ZrTaS (P4/nmm), (001) face / r²SCAN+rVV10 / γ_surf: 0.43 J/m2